According to v2-sregTM, B3NP2 (space group Imm2) has a computed E_gap of 0.77 eV. When LaLuO3 (perovskite, Pnma) is measured, the optical gap is 5.6 eV. At the HSE06 level, LaLuO3 (space group P-6m2) shows a computed E_gap of 3.21 eV. According to HSE06, Li2NaP (space group R3m) has a computed E_gap of 1.23 eV. At the HSE06 level, Sc2Y2Ge2N (space group I4/mmm) shows a computed E_gap of 0.00 eV.